When Cu6TaTe8V (P-4m2) is calculated with DFT (PBEsol), the elastic Debye temperature is 204.9 K. When InPd2Ta (P4/mmm) is calculated with DFT (PBEsol), the elastic Debye temperature is 276.9 K. When Sr3SeTe2 (P-3m1) is calculated with DFT (r2SCAN), the elastic Debye temperature is 230.1 K. When WNiPt3 (Cm) is calculated with EAM (force field), the elastic Debye temperature is 214.7 K.